Calculated properties

compound & symmetry & case & method & remark & result \\
\hline
B adlayer on the Mo(111) surface & - & A = 1.2 nm² & rev-vdW-DF2 & - & mean energy of formation per adsorbate from BH$_{3}$(g) and H$_{2}$(g) at 0.8 per nm² -1.20 eV; mean energy of formation per adsorbate from BH$_{3}$(g) and H$_{2}$(g) at 2.5 per nm² -1.91 eV; mean energy of formation per adsorbate from BH$_{3}$(g) and H$_{2}$(g) at 8.3 per nm² -1.80 eV; mean energy of formation per adsorbate from BH$_{3}$(g) and H$_{2}$(g) at 11.6 per nm² -1.78 eV; mean energy of formation per adsorbate from BH$_{3}$(g) and H$_{2}$(g) at 17.5 per nm² -1.68 eV; mean energy of formation per adsorbate from BH$_{3}$(g) and H$_{2}$(g) at 23.3 per nm² -1.61 eV \\
Cl substituting for one Pt atom at a depth of 4.6 Å in Pt(111) & - & - & r²SCAN+rVV10 on rescaled rev-vdW-DF2 geometries & the same calculation in rev-vdW-DF2 missed its lab check on pure metals & substitution energy of Cl for Pt (Cl referenced to gas-phase HCl minus ½ H$_{2}$, Pt to solid Pt) 3.48 eV \\
m-HfO$_{2}$ & - & F-on-O substitution paired with a F-on-O substitution (F$_{O}$–F$_{O}$), charge 0, on the O site with 3 Hf at 2.04 to 2.14 Å, atom: F with 3 Hf at 2.15 to 2.58 Å, 1 F at 2.27 Å and 5 O at 2.50 to 2.72 Å, part of the defect & HSE06 ΔSCF on r²SCAN geometries & such values missed their lab check, which had only other elements & F 1s BE shift referenced to the fluorine-on-oxygen defect with charge +1 -0.97 eV \\
isolated neutral In–Ta atom pair & - & lowest electronic state found, unrestricted calculation & scalar-relativistic r²SCAN & - & number of excess majority-spin electrons at a distance of 0.45 Å 2; number of excess majority-spin electrons at a distance of 0.5 Å 2; number of excess majority-spin electrons at a distance of 0.6 Å 2; number of excess majority-spin electrons at a distance of 0.7 Å 2; number of excess majority-spin electrons at a distance of 0.8 Å 2; number of excess majority-spin electrons at a distance of 0.9 Å 2 \\
amorphous InGaZnO4 with 6.9 OH per nm² & - & surface O atom (bonded to H and In, and to Al of the adsorbate; 0.4 Å above the adsorbate-free surface's top heavy atom) beside the adsorbed product of the step O-AlMeCl* + H2O → O-AlCl(OH)* + CH4 (earlier: AlMe2Cl monomer binds at O-H and loses Me as CH4), coverage 0.86 per nm² & HSE06 ΔSCF on r²SCAN+rVV10 geometries & its lab check passed, but had no case like this; one small patch, and a learned potential made the glass; the surface is metastable, as it has a lower form; the product may have lower forms & O 1s core-level binding energy (CLBE, from the surface's pre-adsorption vacuum level, aligned to one measured peak) 537.86 eV; O 1s chemical shift referenced to the substrate's own O 1s line 3.33 eV \\
(323) twin boundary in C11b WSi$_{2}$ & - & - & r²SCAN + Landauer transport & this method missed its lab check on pure metals' clean boundaries; sensitive to the cell, as the crystal has few channels; may not be converged & areal resistance 16.2 fΩ m²; mean electron reflectivity 69.7 %; area-normalised Landauer conductance, G/A 0.04300 ×10¹⁵ S/m² \\
bare W(110) surface & - & reaction MoCp2H2 → MoH(C5H5)2* + H* (MoCp2H2 = bis(cyclopentadienyl)dihydridomolybdenum) at a full inhibitor layer of acetic acid (bound by AcOH → C2H3O2* + ½ H2; 7.4 per nm²), less one molecule per cell,, supercell area 1.48 nm², p$_{gas}$ = 10 Pa & transition-state theory on r²SCAN+rVV10 & not checked against measurements; from a constrained structure, not a true saddle; its electronic state is in doubt; the inhibitors move aside, over an unknown barrier; with estimated vibrations & lg(A/s⁻¹) for the forward reaction of the adsorbed reactant, T = 250 °C 12.2; log10(k/s⁻¹) from the adsorbed state at 250 °C -18.9 \\
gas-phase ion-pair formation e⁻ + Ti(NH2)3(NMe2) → Ti(NH2)2(NMe2)⁺ + NH2⁻ + e⁻ & - & - & r²SCAN-D4//ωB97X-D3(BJ) & not checked against measurements & thermodynamic threshold energy at 0 K 9.02 eV \\
BN & #216 & antiphase domain boundary on (110), after in-plane rigid-body translation from the ideal structure, hole concentration 10×10²⁰ cm⁻³ & LDA on r²SCAN geometries & not checked against measurements & fault energy per unit area 5598 mJ/m² \\
wz-Ga$_{0.75}$Sc$_{0.25}$N with a cation-site La concentration of 2.08% & - & zero external stress, random alloy modelled by one Ga$_{35}$Sc$_{12}$LaN$_{48}$ SQS & r²SCAN+rVV10 & - & mean Ga charge state from Bader partitioning, positive for electron loss 1.64 e; mean Sc charge state from Bader partitioning, positive for electron loss 1.89 e; mean La charge state from Bader partitioning, positive for electron loss 1.82 e; mean N charge state from Bader partitioning, positive for electron loss -1.71 e \\
HF-dosed SiO$_{2}$ (0001) surface (α-quartz, initially 9.7 geminal Si-OH per nm²) after adsorption of 2.8 HF per nm² & - & removal of one surface atom as SiF4(g), cell area 1.44 nm² & RPBE//r²SCAN+rVV10 & not checked against measurements; an upper bound & E$_{rem}$, lowest value among the sites found, any ligands sourced from the surface 11.67 eV \\
the gas-phase reaction TeH(OSiMe3) → Te + SiMe3(OH) & - & - & CCSD(T)//PBE0-D3(BJ) & not checked against measurements; the products need a change of spin & single-step barrier height in enthalpy at 298 K 163.9 kJ/mol \\
wz-ZnO with a cation-site Be concentration of 8.33% & - & (0001) thin film under -1% biaxial strain, one quasirandom Zn$_{44}$Be$_{4}$O$_{48}$ supercell & PBEsol & not checked against measurements & static dielectric constant in the c-plane, strain-clamped 9.45; static dielectric constant parallel to c at constant strain, ε$_{∥}$^S 10.30 \\
Ni in place of one Cu atom in the top plane of the Cu(111) surface & - & - & RPBE on rescaled rev-vdW-DF2 geometries & the same calculation in rev-vdW-DF2 missed its lab check on pure metals & energy of substituting an atom from ferromagnetic solid nickel for copper, with the removed atom going to solid copper 0.18 eV; segregation energy E$_{seg}$ with respect to the same type of site at a depth of 4.1 Å (negative if this site is favoured) 0.23 eV \\
2H-MoSe2 (P63/mmc) with Re on 2% of the Mo sites (3.2×10²⁰ cm⁻³) & - & bulk layered crystal, periodic array of neutral dopants, at the undoped r2SCAN+rVV10 lattice, site symmetry -6m2 & r²SCAN+rVV10 & not checked against measurements & average bond length around Re 2.511 Å; shift of Re away from its nominal lattice site 0.00 Å; mean nearest-neighbour distance at the substitution site in the pristine host 2.530 Å \\
m-ZrO$_{2}$(-111) fluorinated to 18.0 F per nm² & - & reaction Zr* + F* + CH4(g) → Zr(CH3)* + HF(g) at a top Zr atom (originally bonded to already come out onto the surface, 6.4 Å from its site, and has 6 F), after surface restructuring, in a cell of 1.33 nm² & r²SCAN+rVV10 & not checked against measurements; includes a rearrangement of the surface; the surface has many rebuilt forms, and lower ones may exist; the surface is metastable, as it has a lower form & ligand uptake energy (negative = exothermic) 2.36 eV \\
the reaction CCHCHCHCCHCH2CO* + O* → CCHCHCHCCCH2CO* + OH* on Rh(211) & - & - & rev-vdW-DF2 & this method missed its lab check & barrier height from the separately adsorbed reactants 1.53 eV \\
amorphous-phase Ga$_{2}$O$_{3}$ & - & O atom (bonded to 3 Ga; 2.57 Å from the defect) at an O vacancy holding one H (charge -1; as H on metal; the missing O was bonded to 3 Ga; nearest metals Ga at 1.6 Å, Ga at 1.9 Å, Ga at 2.4 Å, Ga at 3.2 Å and Ga at 3.5 Å) & r2SCAN & such values missed their lab check; a learned potential made the glass; metals trap two of the electrons, and in HSE06 such forms are almost never as stable as charge +1 & electric quadrupole coupling constant C_Q of the O-17 nucleus 4.71 MHz; η$_{Q}$ 0.68 \\
polar orthorhombic (Pca21) ZrO2 with Mg on 3.12% of the cation sites and compensating vacancies on 1.56% of the O sites & - & clamped to the polar phase's (001) plane at -1% biaxial strain, in its own lowest orientation, one quasi-random Zr31MgO63 cell & HSE06 on r²SCAN+rVV10 geometries & not checked against measurements & calculated VBM–CBM gap (counting any defect levels) 5.16 eV \\
reaction Co(tmeda)Cl* → Co(tmeda)* + Cl* on Si-terminated CoSi2(111) & - & tmeda: tetramethylethylenediamine & r²SCAN+rVV10//rev-vdW-DF2 & this method puts whole depositions too far uphill & reaction energy with each species adsorbed separately -0.41 eV \\
reactant complex (RC) for gas-phase formation of MoH(O)(OSi(NH$_{2}$)$_{3}$)Br$_{2}$ from MoO$_{2}$Br$_{2}$ and SiH(NH$_{2}$)$_{3}$ & - & singlet; second reactant: a molecular model of a hydride on nitride; surface modeled: silicon nitride & ωB97X-D3(BJ) & - & entropy relative to the separated reactants at 298 K and 1 bar -181.3 J/(mol K); d(Mo–N) of the additional bond between the reactants 2.26 Å; Mayer bond order of the additional Mo–N bond between the two reactants 0.49; Hirshfeld charge of the first reactant fragment -0.25 e \\
D022 Ni$_{3}$V & - & - & r²SCAN + Boltzmann transport & this method missed its lab check & EMFP at 295 K, ∥ a (ρλ product / phonon-limited resistivity) 9.04 nm; electron mean free path in the c direction at 295 K, as the ρλ product over the electron-phonon resistivity 8.97 nm; electron mean free path along [100], weighted by contribution to the current, at 295 K 9.97 nm; current-weighted average electronic mean free path in the c direction at 295 K 9.92 nm \\
a-InGaZnO (In:Ga:Zn = 2:2:1) & - & Zn atom (neighbours O at 2.02, 2.15, 2.18, 2.19 and 2.29 Å; H at 1.76 Å; nearest metal Ga at 3.05 Å; 1.76 Å from the defect) at interstitial H (charge -1; as H on metal; nearest metals Zn at 1.8 Å, In at 1.8 Å, Ga at 2.5 Å, Ga at 3.1 Å and In at 3.2 Å) & HSE06 on r²SCAN geometries & such values missed their lab check; a learned potential made the glass; usually not the lowest form at this charge & ⁶⁷Zn quadrupole coupling C_Q (eQV_zz/h) -12.0 MHz; η$_{Q}$ 0.55 \\
single V atom on freestanding pristine monolayer 1T-PtS$_{2}$ & - & TS for passing through the sheet & r²SCAN+rVV10 & - & deformation energy of the sheet 5.97 eV \\
Ruddlesden-Popper Sr$_{3}$Ti$_{2}$O$_{7}$ with Sr-site Ca substitution (x = 2/2 per formula unit) & - & lowest arrangement found, stress-free, space group Cc & DD-PBE0 on r²SCAN+rVV10 geometries & not checked against measurements & calculated VBM–CBM gap 3.70 eV \\
polar orthorhombic (Pca21) HfO2 with Ba on 3.12% of the cation sites and compensating vacancies on 1.56% of the O sites & - & (111) film at -3% biaxial strain, one quasi-random Hf31BaO63 cell, uniform polarization reversal through the tetragonal structure & PBEsol & the same calculation in r2SCAN+rVV10 missed its lab check; the tetragonal structure is no minimum here, so the path may pass by others; real films switch at far lower fields & forward intrinsic coercive field (maximum-slope estimate from the switching path) 27.0 MV/cm; E$_{c}$ (intrinsic, max. path slope, backward) 16.5 MV/cm \\
aqueous In(OH)F(H2O)-NHIn(OH)2(H2O) & - & before any attack on the bond shown by the dash, its lowest tautomer has a proton moved & ωB97M-V/SMD//B3LYP-D4 & - & Wiberg bond order (WBO) of the indium–nitrogen bond to the leaving group 0.48; IAO net charge q(In) of the central atom 1.67 e; IAO charge on the leaving N -1.01 e; HOMO energy level (E$_{HOMO}$) -10.740 eV; orbital energy of the possibly diffuse LUMO -0.100 eV \\
ordered Hf$_{0.5}$Zr$_{0.5}$O$_{2}$ & #7 & N-on-O substitution (N$_{O}$), polar orthorhombic phase, Hf and Zr in alternate (001) planes, charge +1, on the O site with 2 Hf at 2.04 to 2.13 Å and 1 Zr at 2.17 Å, atom: Hf with 6 O at 2.03 to 2.18 Å and 1 N at 2.20 Å, 2.2 Å from the defect & r2SCAN & - & ground-state Bader charge of Hf 2.59 e; Δq$_{Bader}$(Hf) relative to the pristine bulk -0.07 e \\
non-crystalline Si$_{3}$N$_{4}$ with 4.3 surface NH$_{2}$ and 4.3 surface NH per square nanometer & - & reaction N-[C3H7Cl2Si]* + MoO2Cl2 → N-MoOCl2(O[C3H7Cl2Si])* at a full inhibitor layer of trichloro(propyl)silane (bound by Si(nPr)Cl3 + H* → SiC3H7Cl2* + HCl; 2.6 per nm²), supercell area 1.16 nm², p$_{gas}$ = 10 Pa & transition-state theory on optB88-vdW//r²SCAN+rVV10 & not checked against measurements; its edge-sharing tetrahedra may be unusually reactive; one patch of a glass that a learned potential made; the slab has a lower form; the top may be a constrained point on the way into the layer; with estimated vibrations & log10(k/s⁻¹) from the adsorbed state at 400 °C -5.5 \\
gas-phase dissociation In(C5Me5)Me2 → In(C5Me5)Me + CH3 & - & - & ωB97M-V//ωB97X-D3(BJ) & not checked against measurements & energy required to break the bond at T = 0 K 2.48 eV \\
ordinary bond between two Si atoms near the boundary between SiO$_{2}$ and Si$_{0.5}$Ge$_{0.5}$(001) epitaxially strained to Si & - & 1.4 Å into the Si0.5Ge0.5 from interface 1, at a site bonded to 1 Ge + 1 O + 2 Si & HSE06 & one site in one model & net magnetic moment (spin only) in charge state -1 1 μ_B; minimum silicon–silicon separation across the vacancy in the -1 charge state 2.28 Å; peak single-atom spin from Hirshfeld population analysis, on Ge, in the -1 charge state 0.16 μ_B \\
MeOH adsorbed on fluorinated wurtzite ZnO(10-10), with 11.9 F per nm² & - & not dissociated, surface concentration 0.75E14 cm-2 & HSE06-D3//r²SCAN+rVV10 & not checked against measurements; the surface is metastable, as it has a lower form & adsorption energy, defined as E(adsorbate/surface) − E(surface) − E(free adsorbate) -0.90 eV \\